Simulation summary

At the linear response in r2SCAN level, Ba2TaO4 (I4/mmm) shows an electron-phonon coupling λ in r2SCAN of 0.37.